Calculated properties

- gas-phase dissociative electron attachment e⁻ + ZrMeCl3 → ZrMeCl2 + Cl⁻: ωB97M-V//ωB97X-D3(BJ) (remark: not checked against measurements) thermochemical threshold energy at 0 K 1.51 eV
- gas-phase ion-pair formation e⁻ + Se(OEt) → Se⁻ + OEt⁺ (rearranged) + e⁻: CCSD(T)//ωB97X-D3(BJ) (remark: not checked against measurements) thermochemical threshold energy at 0 K 6.74 eV
- the gas-phase dissociative electron attachment e⁻ + WOBr3 → WBr3⁻ + O: r2SCAN-D4//ωB97X-D3(BJ) (remark: not checked against measurements) thermochemical threshold energy at 0 K 5.33 eV
- the gas-phase dissociative ionization e⁻ + BBr2I → BBrI⁺ + Br + 2 e⁻: ωB97M-V//ωB97X-D3(BJ) (remark: not checked against measurements) thermochemical threshold energy at 0 K 11.07 eV
- gas-phase dissociative electron attachment e⁻ + HfMeCl2 → HfMeCl + Cl⁻: PBE0-D3(BJ)//ωB97X-D3(BJ) (remark: not checked against measurements) thermochemical threshold energy at 0 K 1.81 eV
- gas-phase ion-pair formation e⁻ + MoCp(OMe)2 → MoCp(OMe)⁺ + OCH3⁻ + e⁻: ωB97M-V//ωB97X-D3(BJ) (remark: not checked against measurements) thermochemical threshold energy at 0 K 7.81 eV
- dissociative ionization of gaseous AlH$_2$(CF$_3$) by electron impact to give AlH$_2$ + CF$_3$⁺ + 2 e⁻: B2GP-PLYP-D3(BJ)//ωB97X-D3(BJ) (remark: not checked against measurements) thermochemical threshold energy at 0 K 12.40 eV
- reaction ZrCl$_3$(NH$_2$)(g) + e⁻ → ZrCl$_3$⁺(g) + NH$_2$⁻(g) + e⁻: ωB97M-V//ωB97X-D3(BJ) (remark: not checked against measurements) thermochemical threshold energy at 0 K 11.45 eV